First-principles data

- La<sub>4</sub>Ag<sub>3</sub>Au (Pm, #6): rMS-RPBEl (remark: doubtful: it includes the strain energy of another functional's geometry) LaAu–LaAg mixing energy (Pnma endmembers as reference) -2.887 meV per atom